crystal & symmetry & method & magnetocrystalline anisotropy constant [MJ/m³] & magnetic anisotropy ΔE [meV per magnetic atom] \\
\hline
Ti5FeSb2 & I4/mcm & r2SCAN + SOC & -0.23 & -0.20 \\
Y$_{2}$Fe$_{4}$RhB$_{4}$ & Fmmm & r2SCAN + SOC & 0.32 & 0.13 \\
barium manganese carbonate & R-3 & r2SCAN + SOC & 0.020 & 0.016 \\
Y$_{2}$Fe$_{2}$Rh$_{2}$IrB$_{4}$ & Fmmm & r2SCAN + SOC & 0.0071 & 0.0031 \\